When CaLaGaAl (space group F-43m) is calculated with r2SCAN, the number of electrons in occupied 4p states per Ga atom is 2.3, the normalized first moment of the occupied Ga 4p projected density of states about E_F is -1.56 eV, the number of electrons in occupied 3p states per Al atom is 2.2 and the normalized first moment of the occupied Al 3p projected density of states about E_F is -1.46 eV.
When Y3Pd2In (space group P4/mmm) is calculated with r2SCAN, the number of electrons in occupied 4d states per Y atom is 2.0, the normalized first moment of the occupied Y 4d projected density of states about E_F is -2.26 eV, the number of electrons in occupied 4d states per Pd atom is 9.3, the normalized first moment of the occupied Pd 4d projected density of states about E_F is -3.39 eV, the number of electrons in occupied 5s states per In atom is 1.2 and the normalized first moment of the occupied In 5s projected density of states about E_F is -5.72 eV.